According to ωB97M-V/SMD//B3LYP-D4 with no outer waters, the aqueous species Ga(NH3)2(H2O)4³⁺ (S = 0 state in an octahedral environment) has a lowest Wiberg bond order from Ga to ammonia of 0.48, a highest Wiberg bond order from Ga to ammonia of 0.49, a minimum Ga–water Wiberg bond order of 0.37 and a max. WBI(Ga–OH2) of 0.38.